First-principles data

Q: What does scalar-relativistic MP2 give for a single gas-phase pair of neutral Sn atoms (energy: CM frame, scattering: classical, potential: repulsive part, state: lowest found) (remark: not checked against measurements)?
A: The diffusion cross-section Q⁽¹⁾ at E = 100 eV is 5.41 Å² and the diffusion cross-section Q⁽¹⁾ at E = 300 eV is 3.59 Å².

Task: estimate the scalar-relativistic Hartree-Fock result for an isolated pair of neutral Mg and Tl atoms (lowest electronic state found, classical scattering by the repulsive part of the potential, by centre-of-mass energy) (remark: not checked against measurements).
Answer: diffusion cross-section Q⁽¹⁾ at E = 100 eV 4.09 Å², diffusion cross-section Q⁽¹⁾ at E = 300 eV 2.49 Å², diffusion cross-section Q⁽¹⁾ at E = 1000 eV 1.27 Å² and diffusion cross-section Q⁽¹⁾ at E = 3000 eV 0.631 Å²

Task: estimate the scalar-relativistic PBE0 result for an isolated neutral Cl–Cd atom pair (energy: CM frame, scattering: classical, potential: repulsive part, state: lowest found) (remark: not checked against measurements; the basis may hold a barely bound electron too tightly).
Answer: diffusion cross-section Q⁽¹⁾ at E = 3000 eV 0.636 Å²

Task: estimate the scalar-relativistic LDA result for an isolated pair of neutral In and Cs atoms (lowest electronic state found, classical scattering by the repulsive part of the potential, by centre-of-mass energy) (remark: not checked against measurements).
Answer: diffusion cross-section Q⁽¹⁾ at E = 100 eV 5.85 Å², diffusion cross-section Q⁽¹⁾ at E = 300 eV 3.69 Å², diffusion cross-section Q⁽¹⁾ at E = 1000 eV 2.10 Å² and diffusion cross-section Q⁽¹⁾ at E = 3000 eV 1.12 Å²

Task: estimate the scalar-relativistic Hartree-Fock result for an isolated neutral Li–Se atom pair (energy: CM frame, scattering: classical, potential: repulsive part, state: lowest found) (remark: not checked against measurements).
Answer: diffusion cross-section Q⁽¹⁾ at E = 100 eV 1.79 Å², diffusion cross-section Q⁽¹⁾ at E = 300 eV 0.910 Å², diffusion cross-section Q⁽¹⁾ at E = 1000 eV 0.361 Å² and diffusion cross-section Q⁽¹⁾ at E = 3000 eV 0.134 Å²

Task: estimate the scalar-relativistic PBE0 result for an isolated neutral N–Pd atom pair (energy: CM frame, scattering: classical, potential: repulsive part, state: lowest found) (remark: not checked against measurements).
Answer: diffusion cross-section Q⁽¹⁾ at E = 100 eV 2.45 Å², diffusion cross-section Q⁽¹⁾ at E = 300 eV 1.51 Å², diffusion cross-section Q⁽¹⁾ at E = 1000 eV 0.771 Å² and diffusion cross-section Q⁽¹⁾ at E = 3000 eV 0.345 Å²

Task: estimate the scalar-relativistic PBE0 result for an isolated neutral Be–Pb atom pair (energy: CM frame, scattering: classical, potential: repulsive part, state: lowest found) (remark: not checked against measurements).
Answer: diffusion cross-section Q⁽¹⁾ at E = 100 eV 2.75 Å², diffusion cross-section Q⁽¹⁾ at E = 300 eV 1.53 Å², diffusion cross-section Q⁽¹⁾ at E = 1000 eV 0.698 Å² and diffusion cross-section Q⁽¹⁾ at E = 3000 eV 0.304 Å²

Q: What does scalar-relativistic MP2 give for an isolated pair of neutral As and Ba atoms (lowest electronic state found, classical scattering by the repulsive part of the potential, by centre-of-mass energy) (remark: not checked against measurements; less sure, as one determinant describes the pair poorly)?
A: The diffusion cross-section Q⁽¹⁾ at E = 100 eV is 5.30 Å² and the diffusion cross-section Q⁽¹⁾ at E = 300 eV is 3.24 Å².